When FePd5Sb (space group P4/mmm) (under uniaxial strain of -1.5% in the [110] direction) is calculated with PBEsol+DMFT, the maximum PM-phase persistent d-shell moment is 3.052 Bohr magnetons and the largest equal-time local magnetic moment of any d shell is 3.144 Bohr magnetons.

We ran PBEsol+DMFT on TaV2WTe8 (space group Imm2) and found that its maximum PM-phase persistent d-shell moment is 0.887 Bohr magnetons, its largest equal-time local magnetic moment of any d shell is 2.070 Bohr magnetons and its quasiparticle mass enhancement is 1.659.